| Compound | Space group | Case | Method | Mean atomic volume [Å³/atom] |
|---|---|---|---|---|
| TaNb2VO10 | Pm | at 1.5 GPa | r2SCAN meta-GGA | 13 |
| LuPd4P2 | P42/mnm | - | DFT (PBEsol) | 15 |
| Sr<sub>2</sub>TiBiO<sub>6</sub> | P4/mmm | - | vdW-DF2 | 15 |
| Tb<sub>6</sub>Co<sub>2</sub>Ga | Immm | - | DFT (PBE) | 24 |